crystal	symmetry	method	electronic density of states near the Fermi level (within about 0.4 eV) [states/eV per atom]
RuRh6Pd	P4/mmm	HSE06	0.885
Y2Pt3CuGe4	P-4m2, #115	optB88-vdW	0.428